Computed values

r2SCAN+rVV10 run on SrVO3F (space group No. 190) finished: ΔH_f = -3.21 eV per atom
r2SCAN meta-GGA run on Tc4Os3Al (space group No. 12) finished: ρ = 14.68 g cm⁻³, ΔE vs. competing phases = 49 meV per atom, cohesive energy of the solid = 6.80 eV per atom, N(E_F) = 0.60 per eV per atom
r2SCAN meta-GGA run on ZrNbMoN5 (space group No. 14) finished: cell volume per atom = 13.3 Å³/atom
r2SCAN meta-GGA run on PbF2 (space group No. 189) finished: ρ = 8.75 g cm⁻³, ΔE vs. competing phases = 19 meV per atom, cohesive energy of the solid = 4.06 eV per atom; vs experimental value: PbF2 (phase not stated): density = 8.44 g/cm³ (298 K), cohesive energy = 244.2 kcal/mol (experimental atomization energy per formula unit)
r2SCAN meta-GGA run on Tl6IrO12 (space group No. 148), (21-31) slab finished: E_surf = 0.69 J m⁻²
r2SCAN meta-GGA run on AgPdNbO4 (space group No. 40) finished: cell volume per atom = 12.7 Å³/atom
r2SCAN meta-GGA run on MnFeAl2 (space group No. 47) finished: ρ = 5.16 g cm⁻³, ΔE vs. competing phases = 29 meV per atom, cohesive energy of the solid = 4.03 eV per atom, N(E_F) = 0.40 per eV per atom
r2SCAN meta-GGA run on Ti4C (space group No. 166) finished: net spin moment = 0.00 μB/atom
r2SCAN meta-GGA run on Hf3WN6 (space group No. 36) finished: cell volume per atom = 12.2 Å³/atom
r2SCAN meta-GGA run on ZrTa2B4 (space group No. 71), without spin polarization finished: ρ = 10.91 g cm⁻³, cohesive energy of the solid = 7.56 eV per atom, N(E_F) = 0.138 per eV per atom
r2SCAN meta-GGA run on Ti3P-type Nb3Si (space group P42/n) finished: ρ = 7.49 g cm⁻³, ΔE vs. competing phases = 11 meV per atom, cohesive energy of the solid = 6.47 eV per atom, N(E_F) = 0.60 per eV per atom; vs experimental value: density = 7.52 g/cm³ (Ti3P type, from lattice parameters)
r2SCAN+U run on Co3F10 (space group No. 4) finished: ΔH_f = -1.94 eV per atom
r2SCAN+rVV10 run on C12H8N4S2 (space group No. 14), (010) slab finished: E_surf = 0.14 J m⁻²
r2SCAN meta-GGA run on SrBi2NiSe5 (space group Pnma) finished: cell volume per atom = 26.4 Å³/atom
r2SCAN+rVV10 run on Mg2VSe4F (space group No. 4) finished: ρ = 4.32 g cm⁻³, ΔE vs. competing phases = 82 meV per atom, cohesive energy of the solid = 4.06 eV per atom, N(E_F) = 0.10 per eV per atom
r2SCAN+U run on V2O(PO4) (space group No. 141) finished: compression modulus = 174 GPa